Calculated properties

Within optPBE-vdW, MgVGe in P4/nmm is found to have an E<sub>f</sub> of -0.26 eV/atom.